Task: estimate the SevenNet-l3i5 (machine-learned potential) result for AlGaCdSc (Pmmm) (on the lattice of ScZnGaAl).
Answer: lowest ω_opt(Γ) (< 0 if imaginary) 113.3 cm-1